Relaxed structures from a DFT study of interstitial F near the interface of amorphous Al2O3 on amorphous InGaZn4O7

They can include metastable forms and reference structures, such as a clean host or a free molecule. Learned potentials proposed many of the starting structures, and made any amorphous part.

A periodic cell (Al104FGa22In22O310Zn88, charge +1), relaxed in HSE06:
547
Lattice="11 11 0 -11 11 0 0 0 25.5228" pbc="T T T"
Zn 3.564 4.386 0.041
Al -7.379 12.347 0.027
Al 3.62 12.351 0.039
Zn 3.57 15.392 0.04
Zn 0.555 1.345 0.165
O -2.439 7.761 0.167
Zn 0.557 12.343 0.189
O -5.486 14.881 0.171
O 5.518 14.892 0.166
O -2.435 18.764 0.171
Al -0.313 4.587 0.329
Al -0.309 15.587 0.334
Zn 2.236 6.991 0.386
Zn -0.485 7.914 0.419
Zn -5.906 8.637 0.368
Zn 5.093 8.642 0.378
Zn 2.241 17.972 0.36
Zn -0.48 18.906 0.424
Ga -4.357 11.497 0.504
Ga 6.646 11.502 0.497
O -3.998 9.729 0.567
O 7.004 9.733 0.571
In -3.428 5.829 0.666
In -3.419 16.827 0.668
O -7.794 8.844 0.767
O 3.206 8.854 0.778
O 2.998 5.61 1.42
O -4.984 7.204 1.419
O 6.016 7.204 1.418
Zn -2.378 13.29 1.413
Zn 8.619 13.304 1.407
O 3 16.614 1.423
O -7.041 12.858 1.686
O 3.96 12.868 1.695
O -0.563 1.556 1.809
O -0.564 12.558 1.827
O -3.229 3.986 2.058
O -0.131 4.472 2.113
O 0.879 7.603 2.086
In 7.753 8.448 2.104
In -3.251 8.457 2.104
O -4.128 12.357 2.108
O 6.874 12.368 2.098
O -3.225 14.973 2.056
O -0.128 15.479 2.117
O 0.881 18.6 2.09
In -5.274 14.191 2.261
In 5.721 14.198 2.257
Zn 4.468 6.516 2.37
Zn 4.466 17.525 2.373
O -2.345 17.578 2.544
Zn 1.363 5.696 2.562
O -2.332 6.596 2.551
Zn -8.619 8.895 2.603
Zn 2.368 8.912 2.613
Zn 1.37 16.697 2.568
Zn -0.275 10.898 2.794
Zn 10.711 10.891 2.758
O -1.462 9.366 2.934
O -1.451 20.346 2.936
O -9.313 10.684 3.026
O 1.684 10.691 3.045
Ga -7.932 11.962 3.045
Ga 3.061 11.963 3.05
Zn 0.338 2.784 3.146
Zn 0.339 13.793 3.156
O -6.125 15.866 3.299
O 4.872 15.876 3.3
Zn -0.518 7.691 3.515
Zn -0.493 18.691 3.528
In -2.057 4.823 3.628
O -7.196 7.915 3.619
O 3.804 7.916 3.602
O -4.042 9.585 3.63
O 6.975 9.587 3.622
In -2.054 15.816 3.627
O 2.182 2.441 3.794
O 4.41 11.013 3.836
Zn 6.316 11.646 3.845
O 2.181 13.448 3.798
O -6.598 11.011 3.853
Zn -4.688 11.639 3.861
O 1.967 5.457 4.432
Zn -5.704 8.939 4.446
Zn 5.298 8.945 4.405
O -5.456 13.536 4.362
O 5.543 13.543 4.352
O 1.961 16.465 4.442
In 3.447 3.853 4.63
Ga -2.359 10.007 4.583
Ga 8.658 10.003 4.581
In 3.442 14.86 4.624
O -0.794 3.379 4.679
O -0.783 14.402 4.686
Zn -5.248 5.718 4.823
O 0.922 8.379 4.84
O -0.732 11.159 4.78
O 10.291 11.153 4.754
Zn -5.225 16.698 4.817
O 0.941 19.388 4.856
O -1.03 6.289 5.006
Zn 2.604 7.314 5.042
O -1.036 17.318 5.008
Zn -9.938 10.342 5.097
Zn 2.621 18.309 5.077
Zn 1.007 10.324 5.206
O -3.421 5.016 5.269
O 7.692 11.429 5.329
O -3.407 15.998 5.275
O -3.33 11.41 5.37
O 6.366 7.358 5.515
O -4.661 7.364 5.553
In 0.392 4.821 5.713
O -2.076 8.606 5.745
Zn 4.264 11.449 5.728
Zn -6.732 11.462 5.742
In 0.388 15.837 5.732
O -2.069 19.638 5.793
Ga -2.885 6.856 5.891
Zn -1.583 12.537 5.938
Zn 9.425 12.548 5.892
Ga -2.861 17.855 5.878
O -6.348 15.633 6.079
O 4.637 15.641 6.076
O -5.902 9.733 6.213
O 5.128 9.736 6.171
O -8.595 11.199 6.197
O 2.412 11.225 6.21
In -4.55 14.208 6.182
In 6.443 14.227 6.163
In -0.261 7.933 6.56
In -0.236 18.954 6.577
O 1.805 3.579 6.658
O 1.8 14.591 6.677
O 3.242 7.745 6.809
O 3.251 18.716 6.85
Zn -4.352 10.775 6.935
Zn 6.655 10.809 6.883
Zn 1.516 1.649 7.01
O -5.615 12.444 7.033
O 5.383 12.457 7.014
Zn 1.52 12.668 7.022
O 8.181 13.445 7.122
O -2.806 13.458 7.149
Zn -5.677 8.114 7.231
Zn 5.298 8.104 7.16
O 0.557 6.162 7.389
O 0.699 9.498 7.442
O 0.558 17.164 7.414
Zn -8.227 9.58 7.452
Zn 2.726 9.578 7.464
O -0.304 1.447 7.573
O -0.296 12.486 7.597
O 0.769 20.402 7.574
O -2.286 6.891 7.711
O -2.275 17.878 7.705
Zn 4.695 5.105 7.966
Zn 4.668 16.108 7.964
Zn 2.344 6.758 8.176
O -4.742 15.031 8.2
O 6.243 15.035 8.182
Zn 2.314 17.804 8.246
Zn -1.31 2.838 8.497
Ga 1.975 3.821 8.515
O -5.414 6.746 8.541
O 5.613 6.765 8.488
O -4.182 9.618 8.477
O 6.796 9.711 8.452
Ga 1.96 14.841 8.527
Zn 0.021 10.844 8.636
Zn -6.76 12.177 8.588
Zn 4.226 12.189 8.554
Zn -1.292 13.867 8.558
Zn 0.053 21.823 8.635
Zn -3.711 5.643 8.792
Zn -3.993 13.347 8.794
Zn 6.962 13.333 8.751
Zn -3.678 16.622 8.798
Zn -0.777 5.717 8.88
O -7.158 10.293 8.934
O 3.828 10.312 8.9
O -8.467 13.091 8.853
O 2.563 13.135 8.899
Zn -0.744 16.726 8.955
O 3.109 5.132 9.086
In 8.321 8.503 9.057
O 3.109 16.122 9.119
In -2.615 8.472 9.19
O -2.225 4.46 9.272
O 0.386 4.017 9.387
O 0.396 15.017 9.439
O -2.207 15.473 9.357
O 2.249 7.84 9.715
O -1.484 10.138 9.731
O 9.5 10.1 9.664
O -5.286 12.373 9.927
O 5.675 12.401 9.922
O 2.413 18.706 9.896
Zn -5.269 10.216 10.089
Zn 5.689 10.243 10.061
O -2.428 13.049 10.098
O 8.548 13.033 10.062
O -0.675 7.16 10.185
O 1.177 10.999 10.24
Zn 5.564 7.296 10.345
O -9.846 10.952 10.27
O -0.515 18.111 10.282
O -3.475 7.06 10.441
Zn -5.473 7.274 10.401
O -3.437 18.108 10.375
In -8.143 9.605 10.698
In 2.846 9.628 10.667
Ga 8.518 11.329 10.735
Ga -2.442 11.378 10.84
Ga 0.985 7.336 10.896
Ga -2.599 3.702 10.99
In -8.867 12.674 10.957
In 2.157 12.712 10.978
Ga -2.582 14.692 11.113
Ga 1.119 18.249 11.08
Zn 3.528 5.071 11.218
O 4.744 8.84 11.187
Zn 3.464 16.105 11.211
Zn 0.372 4.378 11.344
O -6.22 8.844 11.257
O -7.305 14.133 11.307
Zn -0.182 10.043 11.39
O -3.83 10.41 11.412
O 7.14 10.391 11.372
Ga 5.402 13.447 11.393
Ga -5.598 13.45 11.369
O -4.399 14.871 11.401
O 6.617 14.855 11.382
Zn 0.39 15.412 11.403
Zn -0.25 20.908 11.362
O 3.715 14.182 11.511
Zn -2.012 17.968 11.706
O -1.435 4.901 11.808
Zn -2.047 6.915 11.797
O -7.538 11.306 11.837
O 3.471 11.312 11.824
O 1.634 5.841 11.879
O 5 6.173 11.871
O -1.416 15.949 11.866
O -6.069 6.137 11.953
O 1.168 8.804 11.986
O 1.202 19.808 12.045
O 0.686 2.637 12.139
O 9.707 11.361 12.123
O 1.717 16.762 12.08
O -1.227 11.407 12.216
O 0.724 13.658 12.159
O -1.619 8.594 12.721
O -1.579 19.644 12.66
Zn -4.591 5.258 12.788
Zn -4.538 16.305 12.796
Zn 4.791 7.885 12.934
O -2.521 13.642 12.904
Ga -0.826 1.85 13.038
O -2.474 2.73 13.034
Zn -6.236 7.855 12.986
Zn 7.775 9.621 13.025
Zn -3.226 9.611 13.052
O 5.632 12.613 13.136
Ga -0.803 12.974 13.124
O -5.394 12.671 13.16
Al 4.098 11.54 13.425
Al -6.918 11.562 13.43
O 3.495 4.878 13.545
O -3.018 6.145 13.636
Al 2.019 6.223 13.644
O -3.017 17.256 13.634
Zn 0.045 8.622 13.678
Zn 0.048 19.578 13.696
Zn -1.714 4.758 13.755
O 3.054 7.625 13.816
Zn -1.337 16.326 13.818
O 3.042 18.557 13.896
Al 2.047 17.088 14.039
O -4.62 8.313 14.143
O 6.359 8.393 14.087
Ga -3.85 13.444 14.133
Zn -6.582 14.21 14.095
Zn 4.317 14.252 14.088
Zn 1.442 2.659 14.213
O -7.866 12.772 14.201
Ga 7.104 13.338 14.159
Zn 1.561 13.734 14.154
O 0.456 6.803 14.311
O 3.171 12.686 14.269
O 2.757 15.451 14.256
O 0.267 17.687 14.278
O 0.126 1.192 14.403
O 2.361 4.597 14.447
O -6.764 10.031 14.37
O 4.23 10.024 14.376
O -0.431 14.796 14.409
O 6.204 15.027 14.364
O -4.759 15.085 14.405
O -0.33 3.802 14.494
O 0.173 12.305 14.466
O -3.788 10.665 14.633
O 7.226 10.706 14.612
O 1.26 9.699 14.827
O 1.255 20.642 14.847
Al -3.366 7.29 14.97
Al -8.128 8.941 14.963
Al 2.856 8.946 14.951
Al -3.469 18.34 14.98
Al -5.191 9.762 15.271
Al 5.805 9.809 15.26
Al -10.655 10.98 15.578
Al 0.369 11.037 15.576
O -1.83 7.814 15.814
O -3.207 12.918 15.799
O 7.82 12.889 15.822
O -2.024 18.809 15.899
Al -0.053 6.826 16.009
O 9.704 10.391 15.983
O -1.296 10.451 15.967
Al -2.883 11.212 16.01
Al 8.134 11.179 16.024
O 4.399 16.7 16.031
O 1.905 17.041 16.022
O 4.215 5.637 16.087
Al -0.208 14.796 16.123
Al -5.112 15.833 16.073
Al 5.917 15.762 16.073
Al 0.273 17.714 16.094
Al -0.216 3.873 16.213
O -6.456 14.204 16.17
O 4.588 14.242 16.177
Al 3.005 15.435 16.164
O -4.364 17.458 16.185
Al 3.021 4.298 16.342
O -4.08 6.364 16.273
O 1.516 14.275 16.277
O 1.512 3.258 16.358
F 1.503 5.957 16.448
O -1.01 5.457 16.594
O 3.131 8.337 16.573
O -7.806 8.443 16.609
O -5.669 11.165 16.588
O 5.343 11.186 16.575
O -0.816 16.446 16.641
O -4.59 8.91 16.718
O 6.376 8.942 16.706
O -3.637 4.136 17.015
Al -1.261 9.021 16.995
O -3.581 15.24 16.986
Al -1.289 19.936 16.996
O 0.319 8.237 17.09
O -10.098 11.541 17.062
O 0.876 11.577 17.089
Al 4.846 12.793 17.144
O 0.337 19.207 17.075
Al -6.161 12.765 17.173
O -1.118 2.899 17.295
O -1.164 13.945 17.261
Al 3.5 17.5 17.404
Al 3.55 6.468 17.538
Al 1.63 13.017 17.549
Al -3.032 13.597 17.53
Al 1.578 1.982 17.62
Al -2.543 5.402 17.551
Al 7.968 13.538 17.567
Al -2.349 16.353 17.6
O -3.262 11.022 17.748
Al -4.592 7.484 17.829
Al 6.434 7.472 17.787
Al 1.912 8.634 17.842
O 7.743 11.017 17.763
Al 1.929 19.672 17.849
O 3.088 15.733 17.947
Al -4.907 10.26 18.001
Al 6.086 10.258 17.997
O -7.728 12.541 17.982
O 3.287 12.531 17.956
O 3.088 4.71 18.063
O 6.166 13.331 18.242
O -4.828 13.398 18.206
O -5.989 6.581 18.443
O 5.067 6.538 18.477
O -3.189 17.602 18.528
O -3.25 6.632 18.623
O 2.409 18.203 18.629
O 2.457 7.221 18.684
O -1.535 9.442 18.689
O -1.512 20.438 18.688
O 2.216 10.034 18.831
O -8.777 10.051 18.861
O 1.096 13.957 18.936
O 1.085 2.934 19.012
Al -0.827 3.102 19.143
O -1.876 4.589 19.104
O -5.048 8.843 19.088
O 5.975 8.816 19.078
O -2.21 12.919 19.083
O 8.789 12.904 19.116
Al -0.789 14.078 19.125
O -1.808 15.587 19.154
O 5.087 11.127 19.342
Al 8.943 11.143 19.262
O -5.89 11.181 19.336
Al -2.057 11.16 19.254
Al -7.658 11.343 19.289
Al 3.329 11.331 19.257
Al 2.518 15.199 19.501
Al 2.512 4.173 19.627
Al 5.735 14.105 19.743
Al -5.237 14.108 19.75
O -4.562 4.7 20.068
O 1.121 5.325 20.096
Al -5.816 5.939 20.08
Al 5.2 5.931 20.129
Al -1 8.507 20.074
O 3.94 14.113 20.118
O -4.531 15.703 20.084
O 1.135 16.298 20.08
Al -0.996 19.522 20.086
Al -2.831 5.64 20.177
O 0.727 8.424 20.152
O -7.028 14.088 20.161
Al -2.824 16.644 20.172
O 0.729 19.419 20.16
O -0.331 11.264 20.262
O 10.681 11.267 20.279
Al 2.026 17.963 20.34
Al 2.007 6.981 20.369
Al -9.817 10.151 20.448
Al 1.173 10.156 20.419
O -1.646 6.991 20.484
O -1.701 18.028 20.476
Al -5.967 8.641 20.585
Al 5.046 8.649 20.581
O -3.235 10.812 20.565
O 7.757 10.808 20.574
O 3.565 16.585 20.64
O 3.58 5.564 20.673
O -8.544 11.417 20.814
O 2.442 11.419 20.789
Al -4.877 11.346 20.889
Al 6.107 11.352 20.881
O -0.514 3.063 20.981
O -7.692 8.336 20.983
O 3.321 8.334 21
O -0.459 14.023 20.956
O -5.147 7.162 21.192
O 5.862 7.168 21.211
O -5.042 13.076 21.17
O 5.899 13.074 21.164
Al 0.523 4.404 21.442
Al 0.574 15.36 21.431
Al -0.26 1.45 21.677
O -1.479 9.191 21.651
O -5.707 9.99 21.66
O 5.3 9.99 21.67
Al -0.248 12.424 21.682
O -1.47 20.203 21.666
Al -6.673 13.612 21.881
Al 4.249 13.637 21.858
O 2.147 3.796 22.021
O -2.646 5.566 22.037
O 2.192 14.763 22.048
O -2.622 16.559 22.037
O 1.836 17.64 22.143
O 1.836 6.655 22.16
Al -1.966 7.307 22.202
Al -2.586 10.488 22.234
Al 8.41 10.496 22.243
Al -1.976 18.306 22.207
O -10.045 10.077 22.377
O 0.936 10.094 22.358
Al 3.277 5.335 22.527
O -1.761 12.13 22.53
O 9.237 12.135 22.535
Al 3.283 16.338 22.513
Al -8.647 11.323 22.599
Al 2.348 11.322 22.582
Al -8.023 8.066 22.752
Al 2.988 8.068 22.768
O -7.022 12.14 22.783
O 3.955 12.148 22.772
O -6.285 15.075 22.841
O 4.711 15.086 22.824
O 1.074 1.628 22.927
O 1.073 12.622 22.939
O -0.24 4.854 22.98
O -3.368 7.945 23.006
O 7.632 7.944 23.021
O -4.16 11.321 22.986
O 6.838 11.33 22.997
O -0.212 15.817 22.965
Al -5.021 7.217 23.084
Al 5.976 7.223 23.103
O -6.786 6.827 23.162
O 4.216 6.819 23.178
O -0.561 7.51 23.287
Al -2.041 15.588 23.348
O -0.562 18.497 23.277
Al -2.063 4.602 23.354
Al -0.381 9.321 23.378
Al -5.93 10.554 23.391
Al 5.065 10.569 23.39
O -3.441 14.384 23.407
O 7.551 14.389 23.403
Al -0.383 20.313 23.378
O -7.737 9.843 23.485
O 3.252 9.851 23.488
Al -3.1 12.662 23.548
Al 7.896 12.671 23.547
Al 0.818 6.369 23.669
Al 0.82 17.357 23.654
Al 1.646 3.272 23.759
Al 1.649 14.27 23.774
O -2.034 9.952 23.898
O 8.966 9.954 23.906
Al -4.951 15.221 24.019
Al 6.038 15.224 24.005
O 2.272 5.085 24.088
O -5.245 8.867 24.086
O 5.748 8.871 24.093
O 2.278 16.094 24.089
O -4.459 5.883 24.215
O 1.943 7.873 24.234
O -4.457 16.881 24.224
O 1.938 18.87 24.218
Al -3.299 8.892 24.551
Al 7.702 8.897 24.56
O -7.987 13.734 24.75
O 3.017 13.738 24.762
Al -8.88 9.57 24.998
Al 2.122 9.58 25.009
O 0.389 3.171 25.079
O -1.931 4.744 25.133
O 0.302 9.549 25.084
O -5.95 11.407 25.082
O 5.048 11.416 25.081
O 0.394 14.167 25.095
O -1.921 15.745 25.126
O 0.3 20.539 25.087
O -2.99 12.472 25.269
O 8.014 12.479 25.267
O 0.344 6.157 25.429
O 0.346 17.154 25.421
O -8.826 11.323 25.477
O 2.177 11.326 25.506
